Simulation summary

| Crystal | Space group | System | Functional | Result |
|---|---|---|---|---|
| ZnInGaSe₃S | P1 | hole carriers | HSE06 + spin-orbit coupling | Seebeck coefficient at 600 K (doping 1e+18 per cm³) 641 μV/K; Seebeck coefficient at 600 K (doping 1e+19 per cm³) 445 μV/K; Seebeck coefficient at 600 K (doping 1e+20 per cm³) 263 μV/K; Seebeck coefficient at 600 K (doping 1e+21 per cm³) 116 μV/K |
| AgBSe₂ | C2/c | hole carriers | HSE06 + spin-orbit coupling | Seebeck coefficient at 600 K (doping 1e+18 per cm³) 617 μV/K; Seebeck coefficient at 600 K (doping 1e+19 per cm³) 419 μV/K; Seebeck coefficient at 600 K (doping 1e+20 per cm³) 228 μV/K; Seebeck coefficient at 600 K (doping 1e+21 per cm³) 67 μV/K |
| KMg(NH)(NH₂) | Pnma | mobile electrons | HSE06 + spin-orbit coupling | Seebeck coefficient at 600 K (doping 1e+18 per cm³) -473 μV/K; Seebeck coefficient at 600 K (doping 1e+19 per cm³) -279 μV/K; Seebeck coefficient at 600 K (doping 1e+20 per cm³) -110 μV/K |
| zinc-blende BeS | F-43m | electrons | r2SCAN + spin-orbit coupling | Seebeck coefficient at 600 K (doping 1e+18 per cm³) -561 μV/K; Seebeck coefficient at 600 K (doping 1e+19 per cm³) -364 μV/K; Seebeck coefficient at 600 K (doping 1e+20 per cm³) -178 μV/K; Seebeck coefficient at 600 K (doping 1e+21 per cm³) -53 μV/K |